Computed values

compound	space group	case	theory	result
Mg-Ir-Zn compound Mg$_{6}$IrZn	I4/mmm, tetragonal	-	HSE12s	density of states within about 0.4 eV of the Fermi level 0.262 states/eV per atom
Ca-Zn-Pb compound Ca$_{5}$ZnPb$_{3}$	P6$_{3}$/mcm, hexagonal	(10-10)-oriented surface, 8.1 Å film	PBEsol	surface energy 0.8 J/m2